Calculated properties

At the r2SCAN shifted to the HSE06 gap level, BaYMgNbO₆ (space group P1) shows a direct absorption edge (α = 1 μm⁻¹) of 5.17 eV, a computed offset of the absorption onset above the band gap of 0.15 eV, a direct absorption edge (α = 10 μm⁻¹) of 5.37 eV, an optical absorption coefficient for vertical transitions at a wavelength of 589 nm of 0.00 per μm and an ideal solar conversion efficiency of a 0.5 micron thick PV cell without phonon-assisted absorption of 0.0 %.
At the r2SCAN shifted to the HSE06 gap level, cuspidine-type La₄Ga₂O₉ shows a direct absorption edge (α = 1 μm⁻¹) of 5.50 eV, a computed offset of the absorption onset above the band gap of 0.16 eV, a direct absorption edge (α = 10 μm⁻¹) of 6.18 eV, an optical absorption coefficient for vertical transitions at a wavelength of 589 nm of 0.00 per μm and an ideal solar conversion efficiency of a 0.5 micron thick PV cell without phonon-assisted absorption of 0.0 %.
At the r2SCAN+rVV10 shifted to the HSE06 gap level, ordered Sr₀.₅Ca₀.₅At₂ (space group P2/m) shows a direct absorption edge (α = 1 μm⁻¹) of 3.93 eV, a computed offset of the absorption onset above the band gap of 0.21 eV, a direct absorption edge (α = 10 μm⁻¹) of 4.67 eV, an optical absorption coefficient for vertical transitions at a wavelength of 589 nm of 0.00 per μm and an ideal solar conversion efficiency of a 0.5 micron thick PV cell without phonon-assisted absorption of 0.2 %.
At the r2SCAN shifted to the HSE06 gap level, Rb₂Zr(AsO₄)₂ (space group P3̄) shows a direct absorption edge (α = 1 μm⁻¹) of 6.25 eV, a computed offset of the absorption onset above the band gap of 0.13 eV, a direct absorption edge (α = 10 μm⁻¹) of 6.68 eV, an optical absorption coefficient for vertical transitions at a wavelength of 589 nm of 0.00 per μm and an ideal solar conversion efficiency of a 0.5 micron thick PV cell without phonon-assisted absorption of 0.0 %.
According to r2SCAN+rVV10 shifted to the HSE06 gap, K₂LiTl₃Cl₆ (space group C2/m) has a direct absorption edge (α = 1 μm⁻¹) of 4.57 eV, a computed offset of the absorption onset above the band gap of 0.34 eV, a direct absorption edge (α = 10 μm⁻¹) of 4.88 eV, an optical absorption coefficient for vertical transitions at a wavelength of 589 nm of 0.00 per μm and an ideal solar conversion efficiency of a 0.5 micron thick PV cell without phonon-assisted absorption of 0.0 %.
At the r2SCAN shifted to the HSE06 gap level, Cd3V2O8 (space group Cmce) shows a direct absorption edge (α = 1 μm⁻¹) of 4.50 eV, a computed offset of the absorption onset above the band gap of 0.23 eV, a direct absorption edge (α = 10 μm⁻¹) of 4.71 eV, an optical absorption coefficient for vertical transitions at a wavelength of 589 nm of 0.00 per μm and an ideal solar conversion efficiency of a 0.5 micron thick PV cell without phonon-assisted absorption of 0.0 %.
According to r2SCAN+rVV10 shifted to the HSE06 gap, C20H16N2 (space group P21) has a direct absorption edge (α = 1 μm⁻¹) of 3.17 eV, a computed offset of the absorption onset above the band gap of 0.03 eV, a direct absorption edge (α = 10 μm⁻¹) of 3.62 eV, an optical absorption coefficient for vertical transitions at a wavelength of 589 nm of 0.00 per μm and an ideal solar conversion efficiency of a 0.5 micron thick PV cell without phonon-assisted absorption of 3.0 %.
According to r2SCAN+U+rVV10 shifted to the HSE06 gap, Cs₂MgNiCl₆ (space group P3̄m1) has a direct absorption edge (α = 1 μm⁻¹) of 4.69 eV, a computed offset of the absorption onset above the band gap of 0.17 eV, a direct absorption edge (α = 10 μm⁻¹) of 5.05 eV, an optical absorption coefficient for vertical transitions at a wavelength of 589 nm of 0.00 per μm and an ideal solar conversion efficiency of a 0.5 micron thick PV cell without phonon-assisted absorption of 0.0 %.